DFT results

Crystal  Symmetry  Functional  Cell volume per atom [Å³/atom]
Zr2SiAs  P63/mmc  r2SCAN meta-GGA  20.5
cesium sodium uranium sulfide CsNaUS3  Cmcm  r2SCAN+rVV10  28.5
Co-Ni-Cu compound CoNi4Cu11  R-3m  r2SCAN meta-GGA  11.1
scandium titanium antimonide ScTiSb  P-62m  r2SCAN+rVV10  21.0
Zr3Si3TeSe2  Pmmn  r2SCAN+rVV10  19.9
manganese gallium oxide MnGaO3  C2/m  HSE06 hybrid DFT  11.1
zirconium titanium oxide Zr3TiO  Pm-3m  r2SCAN+rVV10  17.8
indium gallium oxide InGa3O6  Cm  r2SCAN meta-GGA  11.4
Nb-Ga-Al compound Nb3GaAl8  Immm  DFT (PBEsol)  15.7
NaLuPt6Ag2B2  P6/mmm  r2SCAN meta-GGA  16.5
thallium thorium iodide Tl2ThI6  C2/c  r2SCAN+rVV10  39.3
Bi2OSe2  P4/nmm  r2SCAN+rVV10  23.9
Sm-Tc-Ga compound Sm2Tc3Ga  P63/mmc  DFT (PBEsol)  18.3
potassium tantalum nickel arsenide K2TaNiAs2  P-4m2  r2SCAN+rVV10  28.6
Li2MgB4C4  P2/c  r2SCAN+rVV10  8.4
Hf24In7Ga8B24  P321  r2SCAN meta-GGA  14.6